{"formula": "CuPt-ordered In2PAs", "sg": "R3m", "case": "-1.5% biaxial strain in the (0001) plane", "xc": "PW91", "lowest zone-centre optic mode frequency (negative when imaginary) [cm⁻¹]": 47.31}
{"formula": "WS2 (tungsten disulfide)", "case": "free-standing 2D crystal, +4.5% uniaxial strain along a shortest lattice vector", "xc": "PBE", "lowest zone-centre optic mode frequency (negative when imaginary) [cm⁻¹]": 276.6}
{"formula": "MoWS4 (molybdenum tungsten sulfide)", "sg": "P-6m2, no. 187", "case": "+1% biaxial strain in the (0001) plane, other dimensions held", "xc": "PBE+D3(BJ)", "lowest zone-centre optic mode frequency (negative when imaginary) [cm⁻¹]": 31.14}
{"formula": "BaSc2SnO6 (barium scandium tin oxide)", "sg": "R32, no. 155", "xc": "PET-OMat-S (machine-learned potential)", "lowest zone-centre optic mode frequency (negative when imaginary) [cm⁻¹]": -165.2}